{"compound": "monoclinic zirconia", "space_group": "P2_1/c, monoclinic", "method": "GGA-PBEsol", "mean bond length between the Zr site and its 7 nearest neighbours [Å]": 2.153}